{"compound": "TiSiO4", "space_group": "Cmmm", "lab value": "Ti0.5Si0.5O2 (alloy): static permittivity 23 (sol-gel film calcined at 600 C, 0.5 kHz to 13 MHz, approximate)", "method": "PBEsol", "remark": "doubtful", "static permittivity": 103.2}
{"compound": "WMoS2Se2", "space_group": "P3m1, no. 156", "system": "+2.4% biaxial strain in (0001), no Poisson relaxation", "method": "PBE+D3(BJ)", "remark": "doubtful", "static permittivity": 13.3}
{"compound": "SnSiC2", "space_group": "P63mc, no. 186", "method": "PBE", "static permittivity": 12.2}
{"compound": "ferroelectric NaNO2", "system": "-1.6% [001] uniaxial strain", "lab value": "unstrained NaNO2 (Imm2): static permittivity 8 (single crystal, 300 K, largest value)", "method": "PBEsol", "static permittivity": 5.0}
{"compound": "cadmium scandium oxide (CdSc2O4)", "space_group": "Fd-3m, no. 227", "method": "PBEsol", "static permittivity": 16.5}
{"compound": "tin tungsten oxide (SnWO5)", "space_group": "Pmc21, no. 26", "system": "-2% [001] uniaxial strain", "method": "r2SCAN", "static permittivity": 8.3}
{"compound": "ZrSi5N8", "space_group": "R-3m", "method": "PBEsol", "static permittivity": 26.6}
{"compound": "strontium zirconium titanium oxide (Sr2ZrTiO6)", "space_group": "I4/m, no. 87", "method": "PBEsol", "static permittivity": 73.8}
{"compound": "rubidium chloride (RbCl)", "space_group": "Pm-3m, no. 221", "system": "+2.4% biaxial strain in (110), no Poisson relaxation", "lab value": "unstrained RbCl (NaCl type, Fm-3m): static permittivity 5", "method": "PBEsol", "static permittivity": 9.4}
{"compound": "potassium sodium chloride (K2NaCl3)", "space_group": "P-3m1, no. 164", "system": "under biaxial strain of -1.5% in the (0001) plane", "method": "PBEsol", "static permittivity": 5.4}
{"compound": "InPS4", "space_group": "I-4", "system": "+1.5% biaxial strain in the (100) plane", "method": "PBEsol", "static permittivity": 9.5}
{"compound": "yttrium iodide (YI3)", "space_group": "P-31m, no. 162", "method": "PBE+D3(BJ)", "static permittivity": 7.6}
{"compound": "hafnium oxide (HfO2)", "space_group": "Pca21, no. 29", "system": "under biaxial strain of +1.6% in the (010) plane", "lab value": "HfO2 (orthorhombic ferroelectric, Pca21): static permittivity 30 (approximate value, polycrystalline film)", "method": "PBEsol", "static permittivity": 23.2}
{"compound": "wurtzite GaN", "space_group": "P63mc", "system": "+3.6% biaxial strain in the (11-20) plane, other dimensions held", "lab value": "unstrained GaN (hexagonal, P63mc): static permittivity 9 (298 K)", "method": "PBEsol", "remark": "doubtful", "static permittivity": 11.9}
{"compound": "zirconium sulfide (ZrS2)", "space_group": "P-3m1, no. 164", "system": "under biaxial strain of -0.5% in the (0001) plane", "lab value": "unstrained ZrS2 (CdI2 type, P-3m1): static permittivity 34.5 (in the basal plane, 298 K, from oscillator fit to reflectance, infrared reflectance)", "method": "PBE+D3(BJ)", "static permittivity": 36.9}
{"compound": "PbSiC2", "space_group": "P3m1, no. 156", "system": "under biaxial strain of -1.5% in the (10-10) plane", "method": "PBE", "remark": "doubtful", "static permittivity": 14.8}